Simulation summary

| compound | space group | system | functional | remark | result |
|---|---|---|---|---|---|
| cubic In$_{3}$Se$_{4}$ | Fd$\bar{3}$m, cubic | - | DFT-r2SCAN | - | K$_{0}$ 53 GPa |
| V3MnGa2C2 | P3m1 | neutral Mn vacancy, 32-atom cell, from the pure elements | r2SCAN+rVV10 | doubtful: it includes the strain energy of another functional's geometry | E$_{form}$ 2.62 eV |